First-principles data

At the B3LYP-D4/C-PCM with 12 explicit outer waters level, aqueous [TiO(C9H6NO)(OH)3]²⁻ (octahedral, singlet, ligand bound by 1 phenolic O and 1 ring N; ligand, in any protonation state: 8-hydroxyquinolinate) shows an average Ti–O_phenol distance of 2.242 angstrom, a Ti–N(ligand ring) bond length (mean) of 2.264 angstrom, a mean Ti–oxo bond distance of 1.710 angstrom, a mean Ti–O(hydroxido) bond length of 1.978 angstrom, a no. of H-bonds donated to outer H₂O of 1 and a number of hydrogen bonds accepted from outer-sphere water molecules of 9.